Q: What does PBE0-D3(BJ)//ωB97X-D3(BJ) give for the gas-phase dissociative electron attachment e⁻ + ZrF4(C2H4) → ZrF3(C2H4) + F⁻ (remark: not checked against measurements)?
A: The thermochemical threshold energy at 0 K is 2.49 eV.

Q: What does RPBE on rescaled PBEsol geometries give for an unsupported (0001) film with a thickness of 0.99 nm, made of cobalt in P63/mmc, No. 194 (5 atomic layers, 300 K, current along [11-20]) (remark: not checked against measurements; a lower magnetic state may have been missed)?
A: The ballistic conductance per width is 16.2 G₀/nm, the ballistic conductance per cross-sectional area is 1.24 ×10¹⁵ S/m², the ratio to the bulk's ballistic conductance per area is 1.16, the ratio to the bulk's conductivity (at the same constant relaxation time) is 1.18 and the share of the ballistic conductance in the majority spin channel is 42 %.

Task: estimate the ωB97M-V//ωB97X-D3(BJ) result for the gas-phase dissociative ionization e⁻ + TiBr → Ti⁺ + Br + 2 e⁻ (remark: not checked against measurements; unsure, as CCSD(T) disagrees; includes a large, rough spin-orbit shift).
Answer: thermochemical threshold energy at 0 K 10.21 eV

Task: estimate the RPBE//rev-vdW-DF2 result for the reaction MoH2Cp2* → MoHCp2* + H* on Mo(321) (remark: the barrier may be too low, as DFT didn't follow the whole path; it probably has a faster way to split).
Answer: activation barrier from the adsorbed reactant 0.10 eV and energy of the transition state relative to the gas-phase reactant -2.10 eV

Q: What does rev-vdW-DF2 with HSE06 band edges give for a nickel dopant on a hafnium site in monoclinic hafnia in P21/c, No. 14 (with the pure elements as reservoirs) (remark: not checked against measurements)?
A: The formation energy with Fermi level in mid gap is 8.79 eV and the most stable charge with Fermi level in mid gap is -2 e.

Task: estimate the rev-vdW-DF2 on r2SCAN+rVV10 geometries result for one triplet O2 molecule in hydrogenated amorphous carbon (a-C:H) with 36% H (modelled as C96H54) (remark: not checked against measurements; the glass is a bond-switching model; the search can miss sites where the gas takes an electron or reacts; in some cells a lower path may be missing, or another electronic state may be lower, or the top is approximate, as no saddle converged).
Answer: barrier to permeation (highest point of the easiest path through the glass, relative to the free gas, median over 5 cells) 1.27 eV and barrier to diffusion (highest point of the easiest path through the glass, relative to the lowest site, median over 5 cells) 1.40 eV

Q: What does r2SCAN+rVV10 give for AlH3(NMe3) adsorbed on α-cristobalite SiO2(101) with 4.9 single silanols per nm² (coverage 0.61 per nm², intact)?
A: The deformation energy of the surface is 0.29 eV, the deformation energy of the adsorbate is 0.04 eV, the interaction energy of the deformed adsorbate and surface is -1.20 eV and the nonlocal dispersion term of the adsorption energy is -0.26 eV.

Task: estimate the RPBE on rescaled r2SCAN geometries result for the Al_Cu–Cl_Cu defect pair in copper in Fm-3m, No. 225 (108-site supercell, 4.46 Å apart, on lattice sites 4.37 Å apart, sharing 2 host neighbours) (remark: the same calculation in r2SCAN missed its lab check on indium's pairs in Cu and Ag).
Answer: binding energy (positive if they attract) -0.001 eV

Q: What does transition-state theory on rev-vdW-DF2//r2SCAN+rVV10 give for the reaction MoCl5 → MoCl4* + Cl* at a full inhibitor layer of butylamine (bound by BuNH2 → C4H10N* + ½ H2; 6.1 per nm²) on bare tungsten(110) (1.48 nm² cell, gas at 10 Pa) (remark: not checked against measurements; each molecule is taken to wait as the bound ion; from a constrained structure, not a true saddle; the adsorbed precursor is ionized, so this holds only at about one per cell; the top may be a constrained point on the way into the layer; with estimated vibrations)?
A: The log10 of the rate constant of the reaction from the adsorbed state in s⁻¹ (400 °C) is -11.6.

Q: What does rev-vdW-DF2 give for Co(acac)3 adsorbed on Co/Si-terminated CoSi(100) (acac: acetylacetonate)?
A: The zero-point energy change on adsorption is -0.06 eV, the net Bader charge on the adsorbate is -0.84 e, the work function change on adsorption (one adsorbate per 1.56 nm²) is -1.35 eV and the highest harmonic wavenumber of the adsorbate is 3120 cm-1.

Task: estimate the r2SCAN result for a vacancy on the boron sublattice in c-boron arsenide (net spin 1 μB at charge -2 and 0 μB at charge -3) (remark: such barriers missed their lab check, and real ones can be far lower).
Answer: classical capture barrier from the configuration-coordinate curves (electron capture at charge -2) 0.00 eV and Marcus capture barrier (electron capture at charge -2) 0.00 eV

Q: What does LAK on r2SCAN geometries give for an O atom (bonded to 1 In and 2 Zn; 2.78 Å from the defect) at interstitial H (charge -1; as H on metal; nearest metals In at 1.8 Å, In at 1.9 Å, Zn at 2.2 Å, Zn at 2.9 Å and Zn at 3.2 Å) in amorphous multicomponent oxide with In, Ga and Zn cations in a mole ratio of 1:1:2 (remark: such values missed their lab check; a learned potential made the glass; usually not the lowest form at this charge; includes a lasting rearrangement of the glass; the sign means little, as η is near 1)?
A: The quadrupole coupling C_Q of ¹⁷O is 2.96 MHz.

Q: What does r2SCAN give for an interstitial tungsten atom in zinc blende SiGe (an ordered alloy, net spin 1 μB at charge +1 and 0 μB at charge 0) (remark: such values missed their lab check)?
A: The effective phonon energy (charge +1, along the +1/0 configuration coordinate) is 17 meV, the relaxation energy (charge 0, from the geometry of charge +1) is 0.08 eV, the Huang Rhys factor (charge 0, from the geometry of charge +1) is 4.1, the effective phonon energy (charge 0, along the +1/0 configuration coordinate) is 19 meV and the emission width at 0 K (electron capture at charge +1) is 0.09 eV.

Task: estimate the ωB97M-V//ωB97X-D3(BJ) result for the gas-phase dissociation Hf(NH2)(NMe2)⁺ → Hf(NMe2)⁺ + NH2 (remark: not checked against measurements).
Answer: dissociation energy at 0 K 4.19 eV

Q: What does RPBE//r2SCAN+rVV10 give for the etch step CF4(g) → CF3 (on 1 Ir) + F (on 1 Ir) (CF4 breaking its C-F bond) on adsorbate-free Ir(111) (1.02 nm² cell) (remark: not checked against measurements)?
A: The adsorption energy before reaction (negative if bound) is 0.18 eV and the reaction energy (from the separated reactants to the product) is 0.72 eV.

Q: What does ωB97M-V/SMD//B3LYP-D4 give for Si-N bond scission by aqueous H3PO4 in Si(NH2)2F-NHSiH3 (a model cluster for Si3N4) (6 further explicit waters, etchant at 1 mol/L, associative path) (remark: this method missed its lab check; in ωB97M-V/SMD it lies below a neighboring minimum, so is no barrier from that side)?
A: The Gibbs energy of the fifth transition state relative to the separated reactants (H transfer, 25 °C) is -75.6 kJ/mol.

Q: What does r2SCAN ΔSCF on r2SCAN+rVV10 geometries give for a surface Ru atom (bonded to 6 Al and 4 Ru, and to C of the adsorbate; 0.1 Å above the adsorbate-free surface's top heavy atom) beside intact adsorbed Mo(CO)6 on bare RuAl(110) (coverage 1.00 per nm²) (remark: its lab check passed, but had no case like this; its calibration, in a metal, may not carry over; at best metastable, as a reacted form is lower)?
A: The core-level Ru 3d5/2 binding energy (from the Fermi level, calibrated to one measured line) is 279.20 eV.

Task: estimate the scalar-relativistic PBE0 result for a pair of neutral Ar and Os atoms in vacuum (lowest electronic state found, relative to the separate atoms) (remark: not checked against measurements; lacks spin-orbit coupling, which matters here).
Answer: interaction energy (2.8 Å apart) 0.242 eV, interaction energy (3 Å apart) 0.148 eV and interaction energy (3.25 Å apart) 0.076 eV

Q: What does ωB97X-D3(BJ) give for Ir(Me-amd)(CO) + NH3 → IrH(Me-amd)(NH2)(CO) (oxidative addition, gas phase) (Me-amd: N,N'-dimethylacetamidinate)?
A: The Hirshfeld charge on the Ir in the product is 0.21 e.

Task: estimate the DD-r2SCAN result for a vacancy on the oxygen sublattice adjacent to an aluminum dopant on a hafnium site in HZO in Pc, No. 7 (an ordered alloy, in its lowest form at each charge) (remark: the supercell may bias an open shell's anisotropy; not checked against measurements).
Answer: lowest principal value of the elastic dipole (positive if it expands the crystal) (charge 0) -17.0 eV, middle principal value of the elastic dipole (positive if it expands the crystal) (charge 0) -11.5 eV and highest principal value of the elastic dipole (positive if it expands the crystal) (charge 0) -2.2 eV

Q: What does ωB97M-V//ωB97X-D3(BJ) give for the gas-phase dissociation GeMe3(NEt2)⁺ → GeMe3 + NEt2⁺ (rearranged) (remark: not checked against measurements)?
A: The dissociation energy at 0 K is 1.20 eV.

Task: estimate the transition-state theory on optB88-vdW//r2SCAN+rVV10 result for the reaction Hf(OtBu)4 → C16H35HfO4* + H* (by C-H scission; Hf(OtBu)4 = tetrakis(tert-butoxo)hafnium) at a full inhibitor layer of aniline (bound by aniline → C6H6N* + ½ H2; 1.9 per nm²) on bare ruthenium(0001) (1.57 nm² cell, gas at 10 Pa) (remark: not checked against measurements; with estimated vibrations).
Answer: log10 of the rate constant of the reaction from the adsorbed state in s⁻¹ (250 °C) 1.2

Task: estimate the r2SCAN + transition-state theory with r2SCAN vibrations result for a single Si adatom on the mixed Si/Ta-terminated C40-TaSi2(11-20) surface (ideal cut, lowest-energy termination) (remark: this method missed its lab check on pure metals' adatoms; this ideal face wouldn't be stable in equilibrium).
Answer: log10 of the defect's own diffusion coefficient in cm²/s at 300 °C (across [001]) -12.3

Q: What does B2GP-PLYP-D3(BJ)//ωB97X-D3(BJ) give for the H-loss channel forming CH2Cl⁻ in DEA to gaseous CH3Cl (remark: not checked against measurements)?
A: The thermochemical threshold energy at 0 K is 3.56 eV.

Task: estimate the HSE06 on r2SCAN geometries result for a Ga atom (bonded to 4 O; 3.59 Å from the defect) at interstitial H (charge -1; as H on metal; nearest metals Zn at 1.7 Å, In at 1.9 Å, Ga at 2.9 Å, In at 3.1 Å and Ga at 3.5 Å) in amorphous InGaZnO4 (cooled at 270 K/ps) (remark: such values missed their lab check; a learned potential made the glass; usually not the lowest form at this charge; includes a lasting rearrangement of the glass; the sign means little, as η is near 1).
Answer: quadrupole coupling C_Q of ⁷¹Ga -13.3 MHz

Task: estimate the PBEsol result for tetragonal (P42/nmc) ZrO2 with Gd on 3.12% of the cation sites, Ga on 3.12% of the cation sites and compensating vacancies on 1.56% of the O sites (stress-free, one quasi-random Zr30GdGaO63 cell) (remark: the same calculation in r2SCAN+rVV10 missed its lab check).
Answer: mean static permittivity (at fixed strain) 43.8, lowest principal static permittivity (at fixed strain) 21.3, middle principal static permittivity (at fixed strain) 53.2 and highest principal static permittivity (at fixed strain) 56.8

Task: estimate the ωB97M-V//ωB97X-D3(BJ) result for the Cl-loss channel forming SiH⁻ in DEA to gaseous SiHCl (remark: not checked against measurements).
Answer: thermochemical threshold energy at 0 K 3.38 eV

Task: estimate the ωB97M-V/C-PCM//B3LYP-D4 result for the aqueous cleavage of the Si-N bond of Si(OH)3-NHSiH3 (a cluster model of silicon nitride) by OH⁻ (3 further explicit waters, etchant at 1 mol/L, associative path) (remark: this method missed its lab check; ωB97M-V's Si-N barriers are far below those from measured etch rates).
Answer: Gibbs energy barrier at 25 °C (largest rise from the reactants or any minimum reached first) 58.8 kJ/mol and log10 of the Eyring rate per bond in s⁻¹ (25 °C, 1 mol/L of etchant) 2.5

Task: estimate the PBEsol result for wurtzite Al0.75Sc0.25N co-doped with Be on 4.17% of cation sites and O on 4.17% of anion sites (stress-free, one quasi-random Al34Sc12Be2N46O2 cell) (remark: the same calculation in r2SCAN+rVV10 missed its lab check).
Answer: electromechanical coupling kt² 19.4 %

Task: estimate the scalar-relativistic LDA result for a pair of neutral Be and Ru atoms in vacuum (lowest electronic state found, relative to the separate atoms) (remark: not checked against measurements).
Answer: interaction energy (0.125 Å apart) 8152.9 eV, interaction energy (0.15 Å apart) 5894.8 eV, interaction energy (0.2 Å apart) 3455.6 eV, interaction energy (0.25 Å apart) 2238.0 eV, interaction energy (0.3 Å apart) 1504.3 eV and interaction energy (0.35 Å apart) 1030.0 eV

Task: estimate the PBEsol at r2SCAN's lattice result for an interstitial hydrogen atom adjacent to a carbon dopant on an oxygen site in monoclinic zirconium dioxide (charge +3, at a 3-fold site of O, C1 symmetry, local vibrational mode: the 3rd highest of 5, a bend or wag of H across its bond to C).
Answer: harmonic wavenumber 1091 cm-1

Q: What does PBEsol Born charges give for the cell's unreacted Si-H bonds (4, held in place) around the step Si-H* + RuCp2 → Si-Ru(C5H5)* + CpH on Si(100)-(2×1), with one H on each dimer atom (1.2 nm² cell) (remark: not checked against measurements; the product may have lower forms; rough, from few k-points)?
A: The summed infrared intensity of their stretches (after the step, field normal to the surface) is 34 km/mol.